Simulation summary

compound, symmetry, case, functional, remark, result
TiZr2N, P6_3/mmc, -, r2SCAN+D3(BJ)-ATM+SOC, -, electronic density of states near the Fermi level (within about 0.2 eV) 0.789 states/eV per atom
Nb3IrPt2, P4/mmm, "(101) surface, 5.5 Å film", BLYP, -, electronic density of states near the Fermi level (within about 0.2 eV) 1.093 states/eV per atom
Al3Co2Fe, P4/mmm, "(110) facet, 4.0 Å film", r²SCAN, -, electronic density of states near the Fermi level (within about 0.2 eV) 0.556 states/eV per atom; spin polarisation near the Fermi level -26.29 %; maximum site-projected spin moment 2.677 Bohr magnetons
CuAg9, Pmmm, "(110) facet, 9.3 Å film", HSE12s, doubtful, electronic density of states near the Fermi level (within about 0.2 eV) 0.372 states/eV per atom